Simulation summary

monoclinic HfO₂, C at an interstitial site (Cᵢ), total spin moment of 1 μB in the +1 charge state and 0 μB in the 0 charge state by HSE (remark: such barriers missed their lab check, and real ones can be far lower) => classical electron-capture energy barrier from the crossing of the configuration-coordinate curves, initial charge +1 0.06 eV, Marcus barrier for conduction-band electron capture by the +1 charge state 0.05 eV